With rev-vdW-DF2, we obtain for OSiO* on Ni/Si-terminated NiSi(111) a net Bader charge on the adsorbate of -1.64 e, a work function change on adsorption (one adsorbate per 1.16 nm²) of 0.16 eV and a highest harmonic wavenumber of the adsorbate of 709 cm-1.